Computed values

aqueous oxidation of the Si-H bond of SiH(NH2)2-H (a cluster model of hydrogen-rich nitride or polysilazane) by peracetic acid, 3 further explicit waters, etchant at 1 mol/L, multistep oxidation by r²SCAN-D4/SMD//B3LYP-D4 (remark: this method missed its lab check; probably overstates the barrier, as another protonated group would leave first) → Gibbs energy of activation at 25 °C taken as the largest increase from the reactants or any preceding minimum 20.0 kJ mol⁻¹, log10(k_Eyring/s⁻¹) per bond at 25 °C with 1 mol/L etchant 9.3
breaking of the Si–H bond in SiF3-H by aqueous NH2O⁻, 3 further explicit waters, etchant at 1 mol/L, associative path by LC-ωPBE-D3(BJ)/SMD//B3LYP-D4 (remark: this method missed its lab check) → ΔG‡ at 25 °C (maximum rise in G from the reactants or any prior on- or off-path minimum) 46.7 kJ mol⁻¹, log10(k_Eyring/s⁻¹) per bond at 25 °C with 1 mol/L etchant 4.6
Si–H bond cleavage in the silicon cluster model SiH(SiH3)F-H by OH⁻ in aqueous solution, 3 further explicit waters, etchant at 1 mol/L, an alternative to the lowest path found, associative path by PBE0-D3(BJ)/SMD//B3LYP-D4 (remark: this method missed its lab check; rough, as a constrained structure stands in for a saddle) → Gibbs energy of activation at 25 °C taken as the largest increase from the reactants or any preceding minimum 40.9 kJ mol⁻¹
the aqueous cleavage of the Si-Si bond of Si(NH2)3-SiH3 (a cluster model of silicon-rich nitride) by HF2⁻, 3 further explicit waters, etchant at 1 mol/L, associative path by ωB97M-V/C-PCM//B3LYP-D4 (remark: this method missed its lab check; probably overstates the barrier, as another protonated group would leave first; a lower path may exist) → Gibbs energy of activation at 25 °C taken as the largest increase from the reactants or any preceding minimum 64.0 kJ mol⁻¹, log10(k_Eyring/s⁻¹) per bond at 25 °C with 1 mol/L etchant 1.6
aqueous cleavage of the Si-O bond of Si(OH)3-OSO2OH (a cluster model of SiO2 in sulfuric acid) by H3PO4 with H3O⁺, 3 further explicit waters, etchant at 1 mol/L, its parts already together, an alternative to the lowest path found, associative path by ωB97M-V/C-PCM//B3LYP-D4 (remark: this method missed its lab check) → Gibbs energy of activation at 25 °C taken as the largest increase from the reactants or any preceding minimum 43.4 kJ mol⁻¹
H3O⁺-assisted hydrolysis of Ge(OGeH3)2(OH)–OGeH3 (a cluster mimicking GeO2) at the Ge–O bond in water, 3 further explicit waters, etchant at 1 mol/L, an alternative to the lowest path found, associative path by LC-ωPBE-D3(BJ)/SMD//B3LYP-D4 (remark: this method missed its lab check; probably too high, as the hydronium must stay beside the bond) → Gibbs energy of activation at 25 °C taken as the largest increase from the reactants or any preceding minimum 54.0 kJ mol⁻¹
aqueous Hf(OH)3-OHf(OH)3 + OH⁻ reaction (Hf–O cleavage, HfO2 cluster model), 6 further explicit waters, etchant at 1 mol/L, hydrolysis by PBE0-D3(BJ)/SMD//B3LYP-D4 (remark: this method missed its lab check; the metal has fewer neighbors than in many solids, so may react far more easily than its film; the metal may hold too few waters; ωB97M-V's barriers on metals are below measured ones; forms with a further bridge, which can be much lower, were left out) → Gibbs energy of activation at 25 °C taken as the largest increase from the reactants or any preceding minimum 50.2 kJ mol⁻¹, log10(k_Eyring/s⁻¹) per bond at 25 °C with 1 mol/L etchant 4.0
aqueous WO2(OH)-OWO2OH + OH⁻ reaction (W–O cleavage, WO3 cluster model), 3 further explicit waters, etchant at 1 mol/L, hydrolysis by r²SCAN-D4/SMD//B3LYP-D4 (remark: this method missed its lab check; the vibrations don't confirm a saddle; the metal has fewer neighbors than in many solids, so may react far more easily than its film; the metal may hold too few waters; ωB97M-V's barriers on metals are below measured ones; forms with a further bridge, which can be much lower, were left out) → Gibbs energy of activation at 25 °C taken as the largest increase from the reactants or any preceding minimum 34.9 kJ mol⁻¹, log10(k_Eyring/s⁻¹) per bond at 25 °C with 1 mol/L etchant 6.7